Computed values

Formula	Symmetry	System	experimental value	Theory	Result
Cu2Ga5O2N	Cc	-	-	r2SCAN	volume 13.8 Å³ per atom
Ni3Fe2CrO7F	Imma	-	-	r2SCAN+U	volume 10.5 Å³ per atom
TiNb4Te2Se6	P6_3/mmc	-	-	PBEsol	density 7.09 g/cm³; states at Fermi level 0.28 per eV per atom
BaSiF6 (barium hexafluorosilicate)	R-3m	-	-	r2SCAN	shear modulus 29 GPa; Young's modulus 75 GPa
YMo5	P2_1/c	-	-	r2SCAN	density 8.67 g/cm³
AlO(NO3)	P2/c	-	-	r2SCAN+rVV10	exfoliation energy 19.0 meV/Å²
CaFeNiP2	I-4m2	-	-	r2SCAN	net magnetic moment 0.00 μB per atom
CdSnAs2 (cadmium tin arsenide)	Pna2_1	(110) facet	-	r2SCAN+rVV10	surface energy 0.62 J/m²
CaMnSiO5	C2/c	-	-	a test of r2SCAN+U's magnetic order (no splitting calculated)	mean altermagnetic splitting in HSE06 0.000 eV
ScW2Ge	I4_1/amd	-	-	r2SCAN	formation energy -0.24 eV per atom
In8As7P	F-43m	-	-	r2SCAN+rVV10	net magnetic moment 0.00 μB per atom
CaRu2Si	Pnma	-	-	r2SCAN	volume 16.5 Å³ per atom
TeO3	Fd-3m	-	-	DD-r2SCANH with spin-orbit coupling	excess of the least direct gap over the band gap by DD-r2SCANH 0.36 eV
GdNi3O6	P2_1/c	-	-	r2SCAN+U	largest atomic moment 6.86 μB; magnetisation 1.00 T; lead of parallel spins over the best other order 2.2 meV per magnetic atom
Ir2MnGa	Fm-3m	-	-	r2SCAN	formation energy -0.50 eV per atom
FeGe2 (iron digermanide)	P4/mmm	-	-	r2SCAN	formation energy 0.14 eV per atom
Sr3NiZn2Sb4	P21/m	no spin	-	r2SCAN	formation energy -0.75 eV per atom
Sr16Ti9Tc7O48	Fm-3m	(100) surface	-	r2SCAN+U	surface energy 1.30 J/m²
LiSn	R-3m	-	LiSn (ζ): formation enthalpy -70.2 kJ/mol	r2SCAN	formation energy -0.25 eV per atom
Ba8Mn8O21	C2	-	-	r2SCAN	density 6.11 g/cm³; energy above competing phases 46 meV/atom; cohesive energy 5.31 eV/atom
Ca2FeAl2Si3O12(OH)	P21/m	-	-	r2SCAN+U	calculated least direct gap 2.63 eV
Mg7VO8	P4/mmm	-	-	r2SCAN+U	gain of a spin spiral over the lowest collinear order 0.0 meV per magnetic atom; angle from collinear of the spiral's nearest spins that turn 0.00 °; twist of the spin spiral 0 ° per nm
CrFe3Ru4	P4/mmm	-	-	r2SCAN	bulk modulus 230 GPa
AgBiRuO4	Pnma	-	-	r2SCAN+rVV10	density 8.81 g/cm³; energy above competing phases 90 meV/atom; cohesive energy 4.39 eV/atom
Fe2SBr2	P2_1/m	-	-	r2SCAN+rVV10	density 4.43 g/cm³; energy above competing phases 24 meV/atom; cohesive energy 3.79 eV/atom
Bi2IrO6	Pbca	-	-	r2SCAN+rVV10	volume 12.6 Å³ per atom
FeRu3	P-6m2	-	-	PBEsol+DMFT at 600 K with a fixed double counting, paramagnetic	paramagnet's gap by DMFT 0.0 eV; mass enhancement by DMFT 1.66; electronic heat capacity coefficient γ by DMFT, per formula unit 15.8 mJ/(mol K²); largest instantaneous local moment along one axis by DMFT 2.17 μB; paramagnet's largest lasting local moment along one axis by DMFT 1.01 μB
FeAlGe2	R-3m	-	-	r2SCAN	volume 16.9 Å³ per atom
CuAu5Se3	Pnma	-	-	r2SCAN+rVV10	formation energy -0.05 eV per atom
Al6ON3	P3m1	-	-	r2SCAN	density 3.09 g/cm³; energy above competing phases 98 meV/atom; cohesive energy 5.31 eV/atom; states at Fermi level 0.13 per eV per atom
BeSnBi2	P3m1	-	-	r2SCAN+rVV10	volume 28.4 Å³ per atom
CuZnGaSe2S(101) surface	C222	-	-	r2SCAN	ionization potential 5.37 eV